Calculated properties

With HSE06 hybrid DFT, we obtain for wurtzite ZnO co-doped with Li (16.7% of cation sites) and Ga (16.7% of cation sites) (zero pressure, one Zn₃₂Li₈Ga₈O₄₈ SQS, single-domain state) (remark: not checked against measurements) a 33 component of the piezoelectric stress tensor e of 1.11 C/m², a 31 component of the piezoelectric stress tensor e of -0.47 C/m², a 15 component of the piezoelectric stress tensor e of -0.41 C/m² and a piezoelectric stress constant e31,f of a clamped thin film of -0.97 C/m².
Calculations on wz-ZnS with a cation-site Mg concentration of 33.3% (zero pressure, one Zn₃₂Mg₁₆S₄₈ SQS, single-domain state) with DFT (PBEsol) (remark: not checked against measurements) yield a 33 component of the piezoelectric stress tensor e of 0.36 C/m², a 31 component of the piezoelectric stress tensor e of -0.20 C/m², a 15 component of the piezoelectric stress tensor e of -0.15 C/m² and a piezoelectric stress constant e31,f of a clamped thin film of -0.34 C/m².
With DFT-LDA, we obtain for polar orthorhombic (Pca21) Hf0.5Zr0.5O2 with Y on 3.12% of the cation sites and P on 3.12% of the cation sites (stress-free, one quasi-random Hf15Zr15YPO64 cell, single domain, axis 1 the long one and 3 along the polarization as counted from fluorite) (remark: not checked against measurements) a 33 component of the piezoelectric stress tensor e of -1.42 C/m², a 31 component of the piezoelectric stress tensor e of -1.25 C/m², a 32 component of the piezoelectric stress tensor e of -1.44 C/m², a 15 component of the piezoelectric stress tensor e of -0.10 C/m² and a 24 component of the piezoelectric stress tensor e of 0.75 C/m².
With r2SCAN meta-GGA, we obtain for polar orthorhombic (Pca21) ZrO2 with Se on 3.12% of the anion sites (stress-free, Zr32O62Se2 cell, single domain, axis 1 the long one and 3 along the polarization as counted from fluorite) (remark: not checked against measurements) a 33 component of the piezoelectric stress tensor e of -1.61 C/m², a 31 component of the piezoelectric stress tensor e of -1.74 C/m², a 32 component of the piezoelectric stress tensor e of -2.40 C/m², a 15 component of the piezoelectric stress tensor e of -0.29 C/m² and a 24 component of the piezoelectric stress tensor e of 0.64 C/m².
With DFT (PBEsol), we obtain for polar Pca2₁ HfO₂ with anion-site N at 3.12% and charge-compensating O vacancies at 1.56% of the O sites (single-domain (001)-oriented film, 0% biaxial strain, Hf₃₂O₆₁N₂ supercell, axis 1 along the long axis, axis 3 along the polarization referenced to fluorite) (remark: not checked against measurements) a 33 component of the piezoelectric stress tensor e of -1.05 C/m², a 31 component of the piezoelectric stress tensor e of -1.31 C/m², a 32 component of the piezoelectric stress tensor e of -1.24 C/m², a 15 component of the piezoelectric stress tensor e of -0.17 C/m² and a 24 component of the piezoelectric stress tensor e of 0.65 C/m².
With r2SCAN+rVV10, we obtain for polar o-phase ZrO₂ (Pca2_1) doped with Mg on 3.12% of cation sites, with 1.56% of the O sites vacant for charge compensation and a further 3.12% vacant uncompensated (at zero stress, single quasirandom Zr₃₁MgO₆₁ supercell without domain walls, tensor axes: 1 long axis, 3 along P (P = 0 in fluorite)) (remark: not checked against measurements; functionals disagree widely) a 33 component of the piezoelectric stress tensor e of -1.53 C/m².
Calculations on hexagonal wurtzite GaN having Ca on 18.8% of its cation sites and compensating vacancies on 6.25% of its N sites (zero pressure, one Ga₃₉Ca₉N₄₅ SQS, single-domain state) with r2SCAN+rVV10 (remark: not checked against measurements) yield a 33 component of the piezoelectric stress tensor e of 1.13 C/m², a 31 component of the piezoelectric stress tensor e of -0.47 C/m², a 15 component of the piezoelectric stress tensor e of -0.34 C/m² and a piezoelectric stress constant e31,f of a clamped thin film of -0.87 C/m².
With r2SCAN+rVV10, we obtain for wurtzite GaN co-doped with Sr (8.33% of cation sites) and Sn (8.33% of cation sites) (zero pressure, one Ga₄₀Sr₄Sn₄N₄₈ SQS, single-domain state) (remark: not checked against measurements) a 33 component of the piezoelectric stress tensor e of 0.79 C/m², a 31 component of the piezoelectric stress tensor e of -0.42 C/m², a 15 component of the piezoelectric stress tensor e of -0.36 C/m² and a piezoelectric stress constant e31,f of a clamped thin film of -0.67 C/m².
Calculations on Sn-doped wurtzite ZnO with Sn on 2.08% of cation sites and charge-compensating vacancies on 2.08% of cation sites (zero pressure, one Zn₄₆SnO₄₈ SQS, single-domain state) with r2SCAN meta-GGA (remark: not checked against measurements) yield a 33 component of the piezoelectric stress tensor e of 1.41 C/m², a 31 component of the piezoelectric stress tensor e of -0.53 C/m², a 15 component of the piezoelectric stress tensor e of -0.46 C/m² and a piezoelectric stress constant e31,f of a clamped thin film of -1.29 C/m².
Calculations on polar o-phase HfO₂ (Pca2_1) doped with Mg on 3.12% of cation sites, with 1.56% of the O sites vacant for charge compensation and a further 1.56% vacant uncompensated (at zero stress, single quasirandom Hf₃₁MgO₆₂ supercell without domain walls, tensor axes: 1 long axis, 3 along P (P = 0 in fluorite)) with DFT-LDA (remark: not checked against measurements) yield a 33 component of the piezoelectric stress tensor e of -1.44 C/m², a 31 component of the piezoelectric stress tensor e of -1.03 C/m², a 32 component of the piezoelectric stress tensor e of -1.25 C/m², a 15 component of the piezoelectric stress tensor e of -0.13 C/m² and a 24 component of the piezoelectric stress tensor e of 0.73 C/m².
With HSE06 hybrid DFT, we obtain for polar orthorhombic (Pca21) HfO2 with Sc on 12.5% of the cation sites and Mo on 6.25% of the cation sites (stress-free, one quasi-random Hf26Sc4Mo2O64 cell, single domain, axis 1 the long one and 3 along the polarization as counted from fluorite) (remark: not checked against measurements) a 33 component of the piezoelectric stress tensor e of -1.75 C/m², a 31 component of the piezoelectric stress tensor e of -2.94 C/m², a 32 component of the piezoelectric stress tensor e of -1.80 C/m², a 15 component of the piezoelectric stress tensor e of -0.55 C/m² and a 24 component of the piezoelectric stress tensor e of 0.40 C/m².
With DFT-LDA, we obtain for polar o-HfO₂ co-doped on the cation sublattice with Ba (3.12%) and W (3.12%) (at zero stress, single quasirandom Hf₃₀BaWO₆₄ supercell without domain walls, tensor axes: 1 long axis, 3 along P (P = 0 in fluorite)) (remark: not checked against measurements) a 33 component of the piezoelectric stress tensor e of -1.69 C/m², a 31 component of the piezoelectric stress tensor e of -1.77 C/m², a 32 component of the piezoelectric stress tensor e of -1.39 C/m², a 15 component of the piezoelectric stress tensor e of -0.18 C/m² and a 24 component of the piezoelectric stress tensor e of 0.77 C/m².